RPBE on rescaled r²SCAN geometries run on Ru (ruthenium) (P63/mmc), (0001) cleavage through a layer of substitutional Fe on Ru sites, 1 Fe per 4 primitive in-plane unit cells (planar density 3.95 × 10¹⁴ cm⁻²), electrically neutral cell, fracture plane between layers initially 2.13 Å apart (remark: not checked against measurements) finished: W_sep(with Fe) − W_sep(pure) per Fe atom for rigid cleavage = -0.36 eV, maximum traction under rigid separation (estimated at the r2SCAN peak-traction opening) = 33.2 GPa, relative change in peak traction compared with the pure crystal, estimated at the r2SCAN peak opening = -4.9 %